Q: What does hybrid DFT (HSE06) give for Cs2CdZnF6 (P4/mmm) (P4/mmm order with 33% unlike pairs)?
A: The energy difference ΔE with respect to the Fm-3m ordered configuration is 11.57 meV atom⁻¹.

Q: What does HSE12s give for cubic SnCo2Sc (Pm-3m) (remark: doubtful: it includes the strain energy of another functional's geometry)?
A: The energy difference ΔE with respect to the Fm-3m ordered configuration is 209.2 meV atom⁻¹.

Task: estimate the DFT (r2SCAN) result for tetragonal magnesium hexafluorozirconate (P4/mmm) (P4/mmm order with 33% unlike pairs).
Answer: energy difference ΔE with respect to the Fm-3m ordered configuration 288.7 meV atom⁻¹

Q: What does RPA@r2SCAN give for tetragonal BiPd2Y (P4/mmm) (P4/mmm order with 67% unlike pairs)?
A: The energy difference ΔE with respect to the Fm-3m ordered configuration is 104.3 meV atom⁻¹.

Task: estimate the SOGGA result for Ba2RuFeO6 (P4/mmm) (P4/mmm order with 67% unlike pairs) (remark: doubtful: it includes the strain energy of another functional's geometry).
Answer: energy difference ΔE with respect to the Fm-3m ordered configuration 8.446 meV atom⁻¹

Task: estimate the MS2 result for CdHfF6 (P4/mmm) (P4/mmm order with 67% unlike pairs) (remark: doubtful: it includes the strain energy of another functional's geometry).
Answer: energy difference ΔE with respect to the Fm-3m ordered configuration 55.93 meV atom⁻¹

Q: What does hybrid DFT (HSE06) give for cubic InPt2Zr (Pm-3m) (remark: doubtful: it includes the strain energy of another functional's geometry)?
A: The energy difference ΔE with respect to the Fm-3m ordered configuration is 38.63 meV atom⁻¹.

Task: estimate the SevenNet-0 (machine-learned potential) result for tetragonal Co6NiTi (P4/mmm) (P4/mmm order with 33% unlike pairs).
Answer: energy difference ΔE with respect to the Fm-3m ordered configuration -11.35 meV atom⁻¹